Computed values

r²SCAN ΔSCF on r²SCAN+rVV10 geometries predicts that a Si atom (in Cl5Si2; bonded to 2 Cl and Si, and to O of the surface) of the adsorbed product of the step O-H* + Si2Cl6 → O-Si(SiCl3)Cl2* + HCl (SiCl3 = trichlorosilyl) on a-SiO₂ functionalized with OH at 4.1 groups/nm² (coverage 0.69 per nm²) (remark: not checked against measurements; one small patch, and a learned potential made the glass; the surface is metastable, as it has a lower form; the product may have lower forms) has a core-level Si 2p3/2 binding-energy shift (relative to Si bonded to 3 Cl and Si in gaseous Si2Cl6) of -0.61 eV, an initial-state part of the Si 2p3/2 shift (relative to Si bonded to 3 Cl and Si in gaseous Si2Cl6) of -0.19 eV and a final-state (screening) part of the Si 2p3/2 shift (relative to Si bonded to 3 Cl and Si in gaseous Si2Cl6) of -0.42 eV.
optB88-vdW//r²SCAN+rVV10 predicts that the reaction GeCl4 → GeCl3* + Cl* (opening one of the surface's Si-Si bonds) on Si(100)-(2×1):Cl with one Cl per dimer atom (1.18 nm² cell) (remark: not checked against measurements) has a reaction energy (from the separated reactants to the adsorbed products) of 0.98 eV.
r²SCAN ΔSCF on r²SCAN+rVV10 geometries gives a surface Ru atom (bonded to O and 9 Ru, and to Cl of the adsorbate; 1.1 Å below the adsorbate-free surface's top heavy atom; one of 4 alike) beside reacted GeCl4 (split into Cl2Ge (on O and Ru) and 2 × Cl (on Ru)) on Ru(0001) slab with an ordered (2×2) overlayer of O adatoms in threefold hcp positions (¼ monolayer) (coverage 0.99 per nm²) (remark: its lab check passed, but had no case like this; other products may be lower) a core-level Ru 3d5/2 binding energy (from the Fermi level, calibrated to one measured line) of 280.12 eV, a core-level Ru 3d5/2 binding-energy shift (relative to the substrate's own line) of 0.12 eV, an initial-state part of the Ru 3d5/2 shift (relative to the substrate's own line) of 0.20 eV and a final-state (screening) part of the Ru 3d5/2 shift (relative to the substrate's own line) of -0.08 eV.
r²SCAN+rVV10 predicts that the reaction Al-O + H2O → Al-OH + H-O of one molecule with one Al-O bond in Al₂O₃ with an amorphous structure (at one 1.79 Å bond picked as typical, with the attacked Al bonded to 4 O, and the leaving O to 3 Al at angles of 125° and 134° to the bond, with the molecule beside it, before it reacts) (remark: a learned potential made the glass; other bonds change too) has a Bader charge of the attacked Al of 2.50 e, a Bader charge of the leaving O of -1.66 e, a Bader charge of the molecule's O of -1.42 e and a Bader charge of the transferred H of 0.64 e.
r²SCAN+rVV10 gives the noncentrosymmetric orthorhombic Pca2₁ polymorph of HfO₂ ((111) film at -3% biaxial strain, uniform polarization reversal with oxygen crossing the cation planes, through Pbcm) (remark: this method missed its lab check; real films switch at far lower fields) an intrinsic coercive field from the path's steepest slope (forward) of 15.4 MV/cm and an intrinsic coercive field from the path's steepest slope (backward) of 15.4 MV/cm.
HSE06 gives Ir on Ga's site in CuAu-I ordered InGaAs2 [P-4m2] (net spin 0 μB at charge +2 and 1 μB at charge +1) a mass-weighted displacement ΔQ between the charge states (+2/+1) of 3.03 amu^½ Å and a largest displacement of an atom between the charge states (+2/+1) of 0.12 Å.
harmonic transition-state theory on r²SCAN+rVV10//rev-vdW-DF2 gives the reaction cyclo[C(CH3)(O)CHCHCHCH]* → (MeCp)* + O* on Rh(111) (remark: the same calculation in rev-vdW-DF2 missed its lab check on barriers; the slab's lower magnetic state isn't used) a log10 of the forward rate constant in s⁻¹ (200 °C) of 8.3, a log10 of the forward rate constant in s⁻¹ (300 °C) of 9.1, a log10 of the forward rate constant in s⁻¹ (400 °C) of 9.7 and a log10 of the backward rate constant in s⁻¹ (300 °C, per site at unit coverages) of -0.6.
r2SCAN predicts that monoclinic HfO₂, space group P21/c, with Ce substituted on 6.25% of the cation sublattice (clamped to the polar phase's (001) plane at -2% biaxial strain, in its own lowest orientation, one quasi-random Hf30Ce2O64 cell) (remark: not checked against measurements) has an energy relative to the polar Pca21 film of -34.5 meV per formula unit.
ωB97M-V//ωB97X-D3(BJ) gives the gas-phase protolysis SiH3N(CH3)2 + HCOOH → SiH2(N(CH3)2)(OCHO) + H2 (remark: this method missed its lab check on activation energies) an activation enthalpy at 298 K (from separated reactants, singlet path) of 82.7 kJ/mol.
r²SCAN+rVV10 predicts that B3-type GaN with cation-site occupancies of 8.33% Ca and 8.33% Ti (stress-free, one quasi-random Ga40Ca4Ti4N48 cell) has an effective coordination number of N of 3.8 and a mean bond length of N of 1.955 Å.
LAK with a full core hole on r²SCAN geometries predicts that an O atom (neighbours Ga at 1.94 Å (which has 5 O), In at 2.08 Å (5 O), In at 2.20 Å (6 O), In at 2.24 Å (6 O)) in amorphous InGaZnO4 (cooled at 3 K/ps) (defect-free, quenched sample 4, 1 eV broadening, energy scale calibrated to ZnO's measured peak) (remark: not checked against measurements; a learned potential made the glass) has a peak cross-section of the O K-edge absorption (1st of 2 peaks) of 1.05 Mb and a peak cross-section of the O K-edge absorption (2nd of 2 peaks) of 0.84 Mb.
LAK + Landauer transport gives the L12 Al3Sc(111) / 7 atomic planes of Ti-terminated rock-salt TiN(111) / L12 Al3Sc(111) junction (listed from the bottom up, matched at 1:4:1 surface cells, strained by up to 2.3%, close-packed rows parallel, the two leads aligned) (remark: the same calculation in r2SCAN missed its lab check on sharp joins of pure metals; an idealized interface) a specific resistance of 8.95 fΩ m², a mean electron reflection probability of 82.8 % and a Landauer conductance per area of 0.09255 ×10¹⁵ S/m².
r2SCAN predicts that the vacancy-scandium pair (V_Ga–Sc_Ga) in wurtzite GaN (net spin 3 μB at charge 0 and 2 μB at charge -1) (remark: the spin is unsure; such values missed their lab check) has an emission width at 0 K (electron capture at charge 0) of 0.32 eV and an emission width at 0 K (hole capture at charge -1) of 0.33 eV.
r2SCAN predicts that the perfect 60° dislocation in Ge [Fd-3m] (Burgers vector 1/2⟨110⟩, line along ⟨110⟩, glide plane (111), core structure: glide set, with a 5/7 ring and its core atoms paired along the line, dipole array with cores 20 Å apart) (remark: not checked against measurements) has a prelogarithmic elastic factor of 0.515 eV/Å and an excess volume per unit length of 2.8 Å³/Å.
transition-state theory on PBE0-D3(BJ) gives the gas-phase reaction La(vinyl)3 → LaH(vinyl)2 + C2H2 (remark: not checked against measurements; the saddle lies below the separated products) a log10 of the high-pressure rate constant in s⁻¹ (200 °C) of -6.1, a log10 of the high-pressure rate constant in s⁻¹ (300 °C) of -2.1 and a log10 of the high-pressure rate constant in s⁻¹ (400 °C) of 0.5.
HSE06 predicts that C on Si's site near the interface of nitrided SiO2 on 4H-SiC(11-20) (0.9 Å into the 4H-SiC from interface 2, at a site bonded to 1 C + 2 N + 1 O) (remark: one site in one model) has a net spin moment (charge state -2) of 0.00 μB, a length of the C atom's shortest bond, to O (charge state -2) of 1.422 Å and an intrinsic atomic orbital (IAO) charge of the C atom (charge state -2) of -0.02 e.